Calculated properties

When Co4CuNiAl2 (Cmmm) is calculated with MACE-MPA-0 (machine-learned potential), the mean atomic volume is 11.5 A^3/atom.